{"compound": "Al4Ba2CuPd", "space_group": "Amm2", "method": "DFT (r2SCAN)", "interband ε2 (0.5 eV)": 54, "interband ε2 (0.75 eV)": 43, "interband ε2 (1 eV)": 26, "interband ε2 (1.25 eV)": 17, "interband ε2 (1.5 eV)": 13, "interband ε2 (2 eV)": 11}
{"compound": "AcLuS3", "space_group": "Cmcm", "method": "DFT (r2SCAN)", "electron mass (along a) [m_e]": 0.35, "electron mass (along b) [m_e]": 0.55, "electron mass (along c) [m_e]": 0.71}
{"compound": "ScZr2Ru", "space_group": "P4mm", "method": "DFT (r2SCAN)", "interband ε2 (3 eV)": 17, "interband ε2 (5 eV)": 10}
{"compound": "H4Ti2Zr", "space_group": "Fd-3m", "method": "DFT (r2SCAN)", "nearest neighbours (Ti–H) [Å]": 1.89, "nearest neighbours (Zr–H) [Å]": 2.03}